Computed values

Crystal, Symmetry, Method, Result
Y3Cu, Immm, r2SCAN, imaginary part of the interband dielectric function at 3 eV 9.8; imaginary part of the interband dielectric function at 5 eV 5.5
Sn₂In₃PdBa₃, #189, r2SCAN, imaginary part of the interband dielectric function at 3 eV 10; imaginary part of the interband dielectric function at 5 eV 5.6
Y₆SiTe₅, #12, r2SCAN+rVV10, imaginary part of the interband dielectric function at 0.5 eV 34; imaginary part of the interband dielectric function at 0.75 eV 20; imaginary part of the interband dielectric function at 1 eV 15; imaginary part of the interband dielectric function at 1.25 eV 6.5; imaginary part of the interband dielectric function at 1.5 eV 4.0; imaginary part of the interband dielectric function at 2 eV 4.6
InPt₄Sr₂Sb₃, #115, r2SCAN, imaginary part of the interband dielectric function at 3 eV 6.8; imaginary part of the interband dielectric function at 5 eV 6.8